compound & symmetry & functional & volume [Å³/atom] \\
\hline
Sr$_2$ZnBi$_2$ & Ibam, #72 & PBE+D3 & 33.9 \\